Calculated properties

Crystal; Space group; System; Method; Remark; Result
amorphous In-Ga-Zn-O (In:Ga:Zn = 3:1:1); -; H on metal at an O vacancy holding one H (charge +1); LAK on r²SCAN geometries; "such values missed their lab check, which had only other elements; a learned potential made the glass; some sites include a lasting rearrangement of the glass"; size of the quadrupole coupling C_Q of ²H, mean over the 4 sites where it's bonded to 1 In and 1 Zn 0.048 MHz
Al2O3 on GaN(0001); -; "N vacancy (charge +1; 1.5 Å into the GaN from the interface at the Ga face (0001) of GaN; nearest its centre are O at 0.1 Å, Ga at 2.0 Å and Ga at 2.0 Å) in a stack"; PBEsol on HSE06 geometries; "atoms' shifts narrowly missed their lab check; one small model of the interface; the glass has partly ordered; includes a wider rearrangement of the stack; atoms move off their sites"; "defect-induced initial-state N 1s binding-energy shift averaged over 2 atoms 3.1 Å from the defect center (higher-valued of 2 site types at that distance) 0.30 eV; defect-induced initial-state N 1s binding-energy shift averaged over 6 atoms 3.2 Å from the defect center 0.25 eV; O 1s ΔBE due to the defect (initial state, single atom, r = 3.2 Å from the defect centre) 0.39 eV; Al 2p ΔBE due to the defect (initial state, single atom, r = 3.4 Å from the defect centre) -0.15 eV"
acid hydrolysis of the Si–C bond in the low-k organosilicate cluster model Si(OH)3-CH3 by aqueous H3O⁺; -; 2 further explicit waters, etchant at 1 mol/L, an alternative to the lowest path found, dissociative path; ωB97M-V/SMD//B3LYP-D4; "this method missed its lab check; probably too high, as the hydronium must stay beside the bond"; ΔG‡ at 25 °C (maximum rise in G from the reactants or any prior minimum) 170.6 kJ mol⁻¹
argutite (GeO2); -; germanium-site chromium (Cr(Ge)), net spin 2 μB at charge 0 and 3 μB at charge -1; HSE06; -; "generalized coordinate change ΔQ, charge states 0/-1 0.88 amu^½ Å; maximum atomic displacement between charge states 0 and -1 0.07 Å"
reaction Hf(CH3O)(MeCp)* → Hf(MeCp)* + CH3O* on Hf/N-terminated HfN(100); -; -; rev-vdW-DF2; this method missed its lab check; energy barrier for the surface reaction from the adsorbed initial state 1.70 eV
reaction Si(OH)3(OC(O)(CH3)) + H2O → CH3COOH + Si(OH)4 in aqueous solution; -; undissociated molecules at 1 mol/L in pure water, no explicit solvent; PBE0-D3(BJ)/SMD//B3LYP-D4; checked against only a few measurements; reaction free energy at 25 °C -24.9 kJ mol⁻¹
α-quartz SiO2; P3221; Al on Si's site next to S on O's site, charge +3, atom: Al with 4 O at 1.65 to 1.89 Å, part of the defect; HSE06 ΔSCF on r²SCAN geometries; such values missed their lab check, which had only other elements; Al 2p BE shift referenced to the aluminum-on-silicon defect with charge -1 6.54 eV
amorphous indium gallium oxide with an atomic In:Ga ratio of 3:1; -; O atom (bonded to 4 In at 2.07 to 2.32 Å), defect-free, quenched sample 6; r2SCAN; "such values missed their lab check; a learned potential made the glass; the sign means little, as η is near 1"; "NQCC C_Q for ¹⁷O 1.96 MHz; quadrupolar asymmetry 0.93"
gaseous VCl3(NiPr2); -; name: trichloro(diisopropylamido)vanadium; G0W0@ωB97X-D3(BJ)//ωB97X-D3(BJ); not checked against measurements; "electron binding energy of occupied level 31, numbered downward from the highest with degenerate levels taken together 24.2 eV; electron binding energy of occupied level 32, numbered downward from the highest with degenerate levels taken together 25.7 eV; electron binding energy of occupied level 33, numbered downward from the highest with degenerate levels taken together 28.5 eV"
initially clean α-MoO3(010) surface with 0.8 O atoms per nm² each replaced by 2 Cl; -; 1.29 nm² cell; HSE06//r²SCAN+rVV10; "a rebuilt layer, which a real surface needn't reach; the slab may be too thin"; "valence-band maximum (VBM) of the upper half-slab on the absolute vacuum scale -9.36 eV; conduction band minimum of the slab's upper half relative to vacuum -5.99 eV"
InN(0001) with adsorbed H; -; "reaction B(C2H5)3(g) + H* → B(C2H5)2* + C2H6(g) (exchange with a surface group; the molecule's C atom bonds to the surface group's H atom, and the rest of the molecule stays on the surface) at a surface In atom, H on three top atoms in four, 1.30 nm² cell"; r²SCAN+rVV10; -; "d(C–H) at the TS (bond formed) 1.40 Å; R(B-C) in the transition-state geometry, bond broken 1.86 Å; R(In-H) in the transition-state geometry, bond broken 2.28 Å; minimum possible magnitude of the imaginary frequency at the saddle point 810 cm⁻¹"
c-In2O3; -; nitrogen–titanium complex (N(O)–Ti(In)), in its lowest form at each charge; HSE06; "the supercell may bias an open shell's anisotropy; not checked against measurements"; "min. slope of formation energy vs. (001) biaxial tensile strain across orientational variants of the defect, q = +3, EF = VBM -84 meV/%; largest (most positive) strain derivative of the formation energy among defect orientations, (001) biaxial tension, charge state +3, Fermi level at the valence band maximum 25 meV/%; minimum ∂E_form/∂ε over orientations, uniaxial tension along [110] with lateral relaxation, charge state +3, Fermi level at Ev -34 meV/%; max ∂E_form/∂ε for [110] uniaxial stress, tension positive, maximum taken over orientations, charge state q = +3, εF = VBM 21 meV/%"
porous carbon-doped oxide (SiCOH) with a methyl-to-silicon ratio of 2:3 (Si27C18O45H54 supercell); -; reaction Si-CH3 + H2S → Si-SH + CH4 of one molecule with one Si-CH3 bond, mean over 3 typical bonds; r²SCAN+rVV10; "barely checked against measurements; the glass is a bond-switching model; probably about 0.2 eV too low, to judge by coupled cluster on molecules"; "transition-state energy relative to the gas-phase molecule and pristine glass 2.21 eV; ETS − E(lowest state of the molecule beside the bond) 2.56 eV"
hexagonal La2O3; P-3m1; Cr on La's site, net spin 1 μB at charge +2 and 2 μB at charge +1; r2SCAN; such values missed their lab check; "reorganization energy in charge state +2, from the optimized geometry of charge state +1 1.01 eV; Huang–Rhys factor S for relaxation in charge state +2 from the geometry of charge state +1 28; ħΩ (charge +2, +2/+1 configuration coordinate) 31 meV; reorganization energy in charge state +1, from the optimized geometry of charge state +2 1.13 eV; Huang–Rhys factor S for relaxation in charge state +1 from the geometry of charge state +2 31; ħΩ (charge +1, +2/+1 configuration coordinate) 32 meV"
reaction Ni(acac)2* → Ni(acac)* + acac* on Al/Ni-terminated NiAl(110) precovered with 4.9 C2H5 per nm²; -; 1.64 nm² cell, acac: acetylacetonate; harmonic transition-state theory on rev-vdW-DF2; "this method missed its lab check on clean surfaces' barriers; the layer rearranges into a higher form than its reference, and a lower one may exist; getting through the layer probably has a higher barrier; DFT didn't follow the whole path; may be too fast, as any rise to the separated fragments isn't counted"; "decadic logarithm of the forward rate coefficient in s⁻¹ at 200 °C 8.3; decadic logarithm of the forward rate coefficient in s⁻¹ at 300 °C 8.9; decadic logarithm of the forward rate coefficient in s⁻¹ at 400 °C 9.4; log10 of the reactive sticking coefficient at 300 °C, neglecting site blocking by the layer -3.0"
amorphous ZrO2/amorphous Al2O3 heterostructure; -; "Al atom (bonded to 3 O at 1.86 to 1.89 Å and 1 Zr at 3.15 Å; 1.7 Å from the defect's centre; 1.6 Å into the amorphous Al2O3 from the interface) at an O vacancy (charge 0; 0.1 Å into the amorphous Al2O3 from the interface) in a stack"; r²SCAN ΔSCF on HSE06 geometries; "atoms' shifts narrowly missed their lab check; one small model of the interface; the frozen core made Al's shifts 12% off in test molecules"; Al 2p XPS peak shift toward higher binding energy from the average position inside the amorphous Al2O3 before the defect is introduced -1.21 eV